Computed values

At the r²SCAN+rVV10 level, the reaction Ge-H* + MoO2Cl2 → Ge-MoO2Cl* + HCl on H-covered Si$_{0.5}$Ge$_{0.5}$(100)-(2×1) in which both atoms of every dimer carry one H each (simulation cell cross-section 1.22 nm²) (remark: one random arrangement of the alloy) shows a d$_{TS}$(H–Cl) of the bond formed in the reaction of 1.53 Å, a d$_{TS}$(Mo–Ge) of the bond formed in the reaction of 2.75 Å, a d$_{TS}$(Ge–H) of the bond cleaved in the reaction of 1.92 Å and a lower bound on the saddle-point imaginary frequency of 426 cm⁻¹.